## AgBC₄PN₃ (#160), +2.4% [112̄0] uniaxial strain, lateral dimensions fixed
DFT-PBEsol results
remark: doubtful
effective mass of electrons: 3.33 mₑ

## V₂Cu (#69), under biaxial strain of +1.6% in the (001) plane
DFT (r2SCAN) results
DOS within ~0.2 eV of E_F: 0.816 states/eV per atom
average band velocity magnitude at E_F: 3.469 10⁵ m/s
strain energy: 4.684 meV/atom
direction-averaged in-plane stress σ_ip (positive for tension): 3.967 GPa

## In₃Se₂S (#156)
SG4 results
remark: doubtful: it includes the strain energy of another functional's geometry
ΔE_f: -0.45 eV/atom

## MgHfO3 (P4mm)
MACE-MPA-0 (machine-learned potential) results
remark: doubtful: it relaxed to a cell whose proportions differ from the given one's by over 8%
ΔE_f: -3.04 eV/atom